clean Cu(111) single-crystal surface, ordered monolayer of the thiol C11H25NS (R-SH → RS* + ½ H2, R = 11-aminoundecyl), molecules packed at 5.21 per nm², 2 to a cell / rev-vdW-DF2 (remark: not checked against measurements) / work function of the uncoated surface: 5.07 eV
clean Mo(110) single-crystal surface, ordered monolayer of the phosphonic acid C10H6F17O3P (R-PO(OH)2 → RPO3H* + ½ H2, R = 1H,1H,2H,2H-perfluorodecyl), molecules packed at 3.58 per nm², 1 to a cell / optB88-vdW on rev-vdW-DF2 geometries (remark: not checked against measurements; noisy by about 0.05 eV) / work function of the uncoated surface: 4.85 eV
clean W(110) single-crystal surface, ordered monolayer of the carboxylic acid C12H24O2 (R-COOH → RCOO* + ½ H2, R = undecyl), molecules packed at 3.54 per nm², 1 to a cell / r²SCAN+rVV10 on rev-vdW-DF2 geometries (remark: not checked against measurements) / work function of the uncoated surface: 5.02 eV